Simulation summary

Ti<sub>6</sub>RuPd (Pm-3) / DFT (LDA) (remark: doubtful: the cell is unstable against strain in DFT) / elastic constant C11 208.1 GPa / elastic constant C12 155.3 GPa / elastic constant C44 -142.4 GPa
Cu<sub>6</sub>Ge (R-3m) / MACE-MPA-0 (machine-learned potential) / elastic constant C11 200.8 GPa / elastic constant C12 104.0 GPa / elastic constant C13 73.87 GPa / elastic constant C33 230.9 GPa / elastic constant C44 20.63 GPa